Computed values

Crystal & Symmetry & System & Functional & Result & lab value \\
\hline
triclinic ZrMo$_{2}$O$_{7}$ & P$\bar{1}$ & - & r2SCAN+rVV10 & density 5.58 g/cm³; energy above competing phases 43 meV/atom; cohesive energy 6.38 eV/atom; states at Fermi level 0.08 per eV per atom & - \\
tetragonal La$_{2}$ReO$_{5}$ & P4/m & no spin & DFT-r2SCAN & volume 15 Å³ per atom & - \\
tetragonal Co$_{3}$Ni$_{4}$ & I4/mmm & - & DFT-r2SCAN & largest atomic moment 1.99 μB; magnetisation 1.30 T; size of the spin polarisation at Fermi level 68 %; lead of parallel spins over the best other order 43 meV per magnetic atom & - \\
ZnIn2GeN4 & Pna21 & - & DFT-r2SCAN & volume 13 Å³ per atom & - \\
orthorhombic ZnNi$_{2}$GeO$_{5}$ & Cmcm & - & r2SCAN+U & calculated band gap 2.3 eV & - \\
tetragonal LiVO$_{2}$ & I4$_{1}$/amd & - & r2SCAN+U & density 4.18 g/cm³; energy above competing phases -21 meV/atom & LiVO2 (R-3m): density 4.4 g/cm³ \\
FeB-type TiSi & Pnma & - & DFT-r2SCAN & formation energy -0.8 eV per atom & formation enthalpy -39.2 kcal/mol (orthorhombic) \\
monoclinic CdZn$_{2}$S$_{3}$ & Cc & - & DFT-r2SCAN & shear modulus 28 GPa; Young's modulus 74 GPa & - \\